1. MgHfNiZn (F-43m), (110) surface, 8.9 Å film: HISS+SOC work function φ 4.1 eV
2. Y4GaAsS2 (P2/m), Cl substituting for S (site 2 of 2), 1 in 8: MACE-MPA-0 (machine-learned potential) ΔE_sub 1.0 eV
3. Au2Ag5Zn4 (C2/m), Ni atom occupying a Zn lattice site (next to 7 Ag, 2 Au and 3 Zn), 1/12 substitution: optB88-vdW electronic density of states near the Fermi level (within about 0.4 eV) 0.291 states/eV per atom
4. Ba2Sr3SnS6 (C2): SOGGA mean atomic volume 28 A^3/atom
5. HfTiZr6Pd4 (I4mm): r2SCAN-L mean atomic volume 20 A^3/atom
6. c-trizirconium tetranitride (I-43d): MN12-SX calculated max. energy gap near EF 1.823 eV, calculated occupied-unoccupied gap 1.823 eV [observed: band gap = 1.6 eV (cubic Th3P4 type, direct; spectroscopy combined with theory, soft X-ray spectroscopy)]
7. LiRhGa2 (Fm-3m): HSE06 electronic density of states near the Fermi level (within about 0.4 eV) 0.281 states/eV per atom
8. TiTa5W6(001) surface (Immm), slab thickness = 6.8 Å: TM work function φ 4.9 eV
9. Sc4Nb6Ge5As (P1), middle pair: HSE06 electronic density of states near the Fermi level (within about 0.4 eV) 0.404 states/eV per atom
10. ZnWSe4 (Pnc2): MS-PBEl optical reflectivity at a wavelength of 589 nm 53.23 %, 589 nm refractive index 2.373, extinction coefficient k at 589 nm 2.987, 193 nm refractive index 1.913, extinction coefficient k at 193 nm 1.638
11. W2Se3Te (P3m1), neutral W vacancy (site 3 of 4), 36-atom cell: r2SCAN+rVV10 avg. 1NN radial relaxation around the defect (+ outward, − inward) -0.035 angstrom, maximum displacement of a host atom from its unrelaxed position 0.184 angstrom
12. barium aluminum sulfide (I422): HSE06 mean atomic volume 26 A^3/atom